{"compound": "Cl-covered Si(001)-2×1", "system": "reaction SiH4(g) + Cl* → H* + SiH3Cl(g) (exchange with a surface group; the two bonds swap partners) at a surface Ge atom next to Ge, 2.36 nm² cell", "method": "ωB97M-V//r2SCAN+rVV10", "remark": "not checked against measurements; a higher saddle may lie on the way; other bonds change too; the saddle covers only a later part of the step; the saddle covers only part of the step", "reverse barrier (from the adsorbed products) [eV]": 1.53}
{"compound": "initially bare monoclinic WO3(001), after replacing 3.7 O per nm² by 2 F each", "system": "1.08 nm² cell", "method": "r2SCAN+rVV10", "remark": "a rebuilt layer, which a real surface needn't reach", "shift of the vacuum level from the unmodified surface (against the potential deep in the slab) [eV]": 1.12}
{"compound": "aqueous conversion of [Cu(C10H8N2)(H2O)2]⁺ (distorted tetrahedral, singlet, ligand bound by 2 ring N) to [Cu(C10H8N2)(H2O)]⁺ (trigonal planar, singlet, ligand bound by 2 ring N)", "system": "balanced by liquid water; ligand, in any protonation state: 2,2′-bipyridine", "method": "LC-ωPBE-D3(BJ)/SMD//B3LYP-D4 with no outer waters", "remark": "not checked against measurements", "standard Gibbs energy change at 25 °C [kJ/mol]": -8.6}
{"compound": "TiN(111) covered by 2/3 ML O + 1/3 ML OH, both on the N sites that continue the bulk lattice", "system": "N atom (in C11H24HfN3, which has no bond to the surface; bonded to 2 C and Hf; one of 2 alike) of reacted HfCp(NMe2)3 (turned into C11H24HfN3 (with H from the slab, with no bond to the surface)), coverage 0.62 × 10¹⁴ cm⁻²", "method": "r2SCAN on r2SCAN+rVV10 geometries", "remark": "an idealized termination; other products may be lower", "Bader charge of N (ground state) [e]": -1.28, "range of the initial-state N 1s shifts over the like atoms (highest less lowest) [eV]": 0.12}
{"compound": "product complex of the gas-phase abstraction Si(CH3)3(N(CH3)2) + F → Si(CH3)3(N(CH2)(CH3)) + HF", "system": "multiplicity = 2", "method": "PW6B95-D3(BJ)//ωB97X-D3(BJ)", "remark": "not checked against measurements", "enthalpy at 298 K relative to the separated reactants [kJ/mol]": -224.2}
{"compound": "diamond cubic Si", "system": "complex of S on a lattice site and S on a lattice site, total magnetic moment 1 μB for q = +1 and 0 μB for q = 0", "method": "HISS", "remark": "depends on the cell's size; such values missed their lab check", "vertical emission energy if radiative (electron capture at charge +1) [eV]": 0.08, "vertical photoionization energy (electron release from charge 0) [eV]": 0.11, "vertical emission energy if radiative (hole capture at charge 0) [eV]": 1.31, "vertical photoionization energy (hole release from charge +1) [eV]": 1.33}
{"compound": "amorphous In-Ga-Zn oxide (In:Ga:Zn = 4:1:1)", "system": "In atom (neighbours O at 2.14, 2.21, 2.21, 2.21, 2.28 and 2.29 Å; nearest metal Ga at 3.05 Å; 3.4 Å from the defect) at interstitial H (charge +1; as a hydroxyl; nearest metals Zn at 2.3 Å, Ga at 2.5 Å, In at 2.6 Å, In at 3.4 Å and In at 3.4 Å)", "method": "r2SCAN meta-GGA", "remark": "such values missed their lab check, which had only other elements; a learned potential made the glass; includes a lasting rearrangement of the glass", "quadrupole coupling C_Q of ¹¹⁵In [MHz]": 204, "field-gradient asymmetry η": 0.81}
{"compound": "α-cristobalite SiO2(101) slab with single (Q3) silanols at a coverage of 4.9 nm⁻²", "system": "surface O atom (bonded to H and Si, and to In of the adsorbate; donating an H bond to O; 0.3 Å below the adsorbate-free surface's top heavy atom) beside intact adsorbed InMe2Cl, coverage 0.61 × 10¹⁴ cm⁻²", "method": "r2SCAN ΔSCF on r2SCAN+rVV10 geometries", "remark": "its lab check passed, but had no case like this", "core-level O 1s binding energy (from the vacuum level of the adsorbate-free surface, calibrated to one measured line) [eV]": 538.99, "core-level O 1s binding-energy shift (relative to the substrate's own line) [eV]": 1.02, "initial-state part of the O 1s shift (relative to the substrate's own line) [eV]": 0.96, "final-state (screening) part of the O 1s shift (relative to the substrate's own line) [eV]": 0.06}
{"compound": "(0001)-oriented β-Si3N4 with 6.0 NH2 and 6.0 NH surface species per nm²", "system": "band of the C-C stretch of CH2 bonded to C and Si (mixed with the C-C stretch of CH3 bonded to C; rock of CH3 bonded to C; the lower in wavenumber of 2 such; one mode per cell) at the reacting site after the step N-H* + Si(nPr)(OMe)3 → N-Si(nPr)(OMe)2* + MeOH, lateral cell size 1.5 nm²", "method": "r2SCAN+rVV10", "remark": "not checked against measurements; the product may have lower forms", "infrared intensity (per cell, field normal to the surface) [km/mol]": 0.2}
{"compound": "amorphous In-Ga-Zn oxide (In:Ga:Zn = 10:1:1)", "system": "O atom (neighbours In at 2.11 Å (which has 5 O), In at 2.17 Å (5 O), In at 2.17 Å (6 O), In at 2.18 Å (6 O)), defect-free, quenched sample 6, 1 eV broadening, energy scale calibrated to ZnO's measured peak", "method": "r2SCAN with half a core hole", "remark": "not checked against measurements; a learned potential made the glass", "peak cross-section of the O K-edge absorption (1st of 4 peaks) [Mb]": 1.08, "peak cross-section of the O K-edge absorption (2nd of 4 peaks) [Mb]": 0.88, "peak cross-section of the O K-edge absorption (3rd of 4 peaks) [Mb]": 0.90, "peak cross-section of the O K-edge absorption (4th of 4 peaks) [Mb]": 0.40}
{"compound": "amorphous Ga-Zn oxide (Ga:Zn = 1:1)", "system": "O atom (bonded to 2 Ga and 2 Zn; 3.39 Å from the defect) at interstitial H (charge +1; as a hydroxyl; nearest metals Ga at 2.4 Å, Zn at 2.4 Å, Ga at 2.7 Å, Ga at 2.7 Å and Zn at 2.9 Å)", "method": "HSE06 on r2SCAN geometries", "remark": "such values missed their lab check; a learned potential made the glass; includes a lasting rearrangement of the glass", "quadrupole coupling C_Q of ¹⁷O [MHz]": 2.89}
{"compound": "4H-SiC", "system": "complex of a Si-site vacancy and P at the Si position, ground-state structure at each charge state q", "method": "HSE06 hybrid DFT", "remark": "not checked against measurements", "change in formation energy at a hydrostatic volume change of -1.5% (charge -2, Fermi level at the valence band top) [meV]": 27, "change in formation energy at a hydrostatic volume change of +1.5% (charge -2, Fermi level at the valence band top) [meV]": -41, "change in formation energy at -2% biaxial strain in the (001) plane (charge -2, Fermi level at the valence band top) [meV]": -197, "change in formation energy at +2% biaxial strain in the (001) plane (charge -2, Fermi level at the valence band top) [meV]": -328, "change in formation energy at -1% strain under uniaxial stress along [100] in the most favourable orientation (charge -2, Fermi level at the valence band top) [meV]": -153, "change in formation energy at +1% strain under uniaxial stress along [100] in the most favourable orientation (charge -2, Fermi level at the valence band top) [meV]": -115}
{"compound": "W", "space_group": "Im-3m", "system": "solute Si on the (110) surface, unreconstructed, with the step along [1-11], on the vicinal (5 4 -1) surface with terraces 11.6 Å wide, one Si per 8.2 Å of step, with Si in place of a top-layer W atom in the terrace's middle", "method": "DFT (PBEsol)", "remark": "converged only to about 0.04 eV", "change in the work function from the clean surface's [eV]": -0.01}
{"compound": "individual Si atom on the (100) surface of Nb", "method": "r2SCAN+rVV10", "distance to the nearest Nb atom (at its lowest site) [Å]": 2.60, "height above the clean surface's outermost atom (at its lowest site) [Å]": 1.28, "Bader charge (at its lowest site) [e]": -1.10, "magnitude of its Hirshfeld spin moment (at its lowest site) [μB]": 0.00}
{"compound": "amorphous In-Ga oxide (In:Ga = 1:5)", "system": "O atom (neighbours Ga at 1.86 Å (which has 4 O), Ga at 1.87 Å (5 O), In at 2.05 Å (5 O); 3.35 Å from the defect) at an O vacancy (charge 0; the missing O was bonded to 1 In and 2 Ga; nearest metals Ga at 1.3 Å, Ga at 1.4 Å, In at 2.6 Å, Ga at 3.3 Å and In at 3.7 Å), 1 eV broadening, energy scale calibrated to ZnO's measured peak", "method": "r2SCAN with half a core hole", "remark": "not checked against measurements; a learned potential made the glass", "peak cross-section of the O K-edge absorption (1st of 2 peaks) [Mb]": 0.78, "peak cross-section of the O K-edge absorption (2nd of 2 peaks) [Mb]": 1.16}
{"compound": "amorphous 2:3:1 indium-gallium-zinc oxide", "system": "Ga atom (bonded to 4 O; 2.46 Å from the defect) at interstitial H (charge +1; as a hydroxyl; nearest metals Ga at 2.5 Å, In at 2.7 Å, In at 2.9 Å, Zn at 3.1 Å and Ga at 3.1 Å)", "method": "HSE06 on r2SCAN geometries", "remark": "such values missed their lab check; a learned potential made the glass", "quadrupole coupling C_Q of ⁷¹Ga [MHz]": -26.2}
{"compound": "amorphous 3:1:1 indium-gallium-zinc oxide", "system": "O atom (of a hydroxyl; neighbours In at 2.12 Å (which has 6 O), In at 2.28 Å (5 O); H at 0.984 Å; 0.98 Å from the defect) at interstitial H (charge -1; as a hydroxyl; nearest metals Ga at 2.4 Å, In at 2.5 Å, In at 2.6 Å, Ga at 2.9 Å and In at 3.1 Å)", "method": "HSE06 ΔSCF on r2SCAN geometries", "remark": "a learned potential made the glass; it may ionize in a larger cell; metals trap two of the electrons, and in HSE06 such forms are almost never as stable as charge +1; includes a lasting rearrangement of the glass; without the cell's charged background, about 0.2 eV higher per unit of positive charge", "core-level O 1s binding-energy shift (relative to its element's mean in the defect-free film) [eV]": 0.16}
{"compound": "monoclinic HfO2", "space_group": "P21/c, No. 14", "system": "complex of F at the O position and Ba at the Hf position, at the O site with 3 Hf neighbors (average distance 2.08 Å), spin moment 0 μB in the +1 charge state and 1 μB in the 0 charge state", "method": "DD-r2SCAN", "remark": "one charge is never the lowest (negative U); the host also self-traps holes; such values missed their lab check", "vertical photoionization energy (hole release from charge +1) [eV]": 5.93}
{"compound": "baddeleyite (ZrO2)", "system": "complex of Ta at the Zr position and Cl at the O position, charge 0, spin 1, on the O site with 3 Zr at a mean 2.09 Å, about C1 symmetry, nucleus: Zr with 6 O at 2.03 to 2.26 Å and 1 Cl at 2.61 Å, 3.63 Å from the atom with the most spin", "method": "DD-PBE0 on HSE06 geometries", "net spin on the atom (in its Voronoi cell) [electrons]": 0.010}
{"compound": "AlN(0001) with 6.0 × 10¹⁴ HCl/cm² adsorbed on an initial termination of 75% Al–NH2 and 25% Al–NH3", "system": "removal of one surface atom as NH3(g), lateral cell area of 1.00 nm²", "method": "RPBE//r2SCAN+rVV10", "remark": "not checked against measurements; an upper bound; the polar slab has an unscreened field", "removal energy (at the easiest site found, with any ligands taken from the surface) [eV]": 0.24}
{"compound": "reaction MoHCp(CO)3* → MoHCp(CO)2* + CO* on Mo(110) precovered with 11.4 O per nm²", "system": "simulation cell of 1.75 nm² in the surface plane", "method": "r2SCAN+rVV10//rev-vdW-DF2", "remark": "the same calculation in rev-vdW-DF2 missed its lab check on clean surfaces' barriers; the layer has a lower arrangement that the search missed", "energy of the transition state relative to the gas-phase reactant [eV]": -2.91, "energy of the transition state less that on the clean surface, both relative to the gas [eV]": 3.06}
{"compound": "amorphous 1:4:1 indium-gallium-zinc oxide", "system": "Ga atom (bonded to 4 O; 2.85 Å from the defect) at interstitial H (charge +1; as a hydroxyl; nearest metals Ga at 2.4 Å, In at 2.8 Å, Ga at 2.8 Å, Ga at 3.0 Å and In at 3.1 Å)", "method": "HSE06 on r2SCAN geometries", "remark": "such values missed their lab check; a learned potential made the glass; the sign means little, as η is near 1", "quadrupole coupling C_Q of ⁷¹Ga [MHz]": 9.5}
{"compound": "hexagonal GaN", "system": "complex of a native N interstitial and Sc at the Ga position, ground-state structure at each charge state q", "method": "HSE06 hybrid DFT", "remark": "not checked against measurements", "lowest principal value of the elastic dipole (positive if it expands the crystal) (charge -1, Fermi level at the valence band top) [eV]": 14.0, "middle principal value of the elastic dipole (positive if it expands the crystal) (charge -1, Fermi level at the valence band top) [eV]": 17.5, "highest principal value of the elastic dipole (positive if it expands the crystal) (charge -1, Fermi level at the valence band top) [eV]": 29.6}
{"compound": "alpha-Al2O3", "space_group": "R-3c", "system": "Tc on Al's site, charge +3, spin 1/2, about C1 symmetry, nucleus: Tc with 6 O at 1.76 to 1.97 Å, part of the defect and with the most spin", "method": "DD-PBE0 on HSE06 geometries", "remark": "not checked against measurements", "quadrupole coupling eQVzz/h of ⁹⁹Tc [MHz]": -38.4}